formula; space group; case; method; remark; result; measured
(100)-oriented monoclinic Ca₃Ru₂O₇ surface; P2/c; O-terminated, with Ca beneath; r2SCAN; -; surface energy γ 0.8 J m⁻²; -
(10-10)-oriented trigonal ZnS surface; P3m1; Zn₂S₂-terminated, with Zn₃S₃ beneath, from the bulk band edges; r2SCAN; -; conduction band minimum below the vacuum level 3.8 eV; ZnS (cubic, F-43m): electron affinity 3.9 eV (298 K)
imiterite (Ag2HgS2); P21/c; -; r2SCAN; -; "ΔE_hull 12 meV per atom; atomization energy per atom 2.59 eV/atom; mass per unit volume 7.69 g/cm³; formation enthalpy with spin-orbit coupling -0.168 eV/atom"; density 7.85 g/cm³ (imiterite)
monoclinic InGaZnO₄; P2/m; complex formed by a Sn-on-Ga substitution and a N-on-O substitution, an ordered alloy; HSE06; "the host may rearrange around N_O–Sn_Ga(+3); the host may rearrange around N_O(+2)"; Eb (N_O•• + Sn_Ga• ⇌ (N_O-Sn_Ga)•••, positive means attraction) -0.76 eV; -